rutile TiO2 in No. 136, Al_Ti–V_O pair, charge +2, spin 1/2, about C1 symmetry, nucleus: Al with 5 O at 1.77 to 1.92 Å, part of the defect, 1.92 Å from the atom with the most spin by r2SCAN on HSE06 geometries (remark: the isotropic part lacks core polarization) → ²⁷Al Fermi contact coupling A_iso -21.2 MHz, axial part b of the aluminum-27 hyperfine interaction (A∥ = A_iso + 2b) 1.01 MHz